Calculated properties

(111)-oriented double perovskite Ba2SmSbO6 surface | r²SCAN | surface energy γ: 1.54 J/m^2
YAl3C3 (space group P6_3mc, no. 186) | r²SCAN | computed direct gap Eg^dir: 1.52 eV
Lu3MgAs3Te (space group P4/nmm, no. 129) | r2SCAN+rVV10 | total magnetic moment per atom: 0.00 μB/atom
Co5Ga (space group P4/mmm, no. 123) | r²SCAN | largest site-resolved magnetic moment: 1.99 μ_B | spontaneous magnetization: 1.45 T | abs((N_↑ − N_↓)/(N_↑ + N_↓)) at EF: 45 % | energy change from FM to the most stable non-FM ordering: 34 meV per magnetic atom
KPt2Sn (space group P6_3/mmc, no. 194) | r²SCAN | total magnetic moment per atom: 0.00 μB/atom
(10-13)-oriented LiCuZnTe2 surface (space group P3m1, no. 156) | r²SCAN | surface energy γ: 0.22 J/m^2
(001)-oriented SrIrAl4 surface (space group Pmma, no. 51) | r²SCAN | workfunction: 2.59 eV
Hf2Te11 (space group C2/m, no. 12) | r2SCAN+D4 | elastic shear modulus: 10 GPa | modulus of elasticity: 25 GPa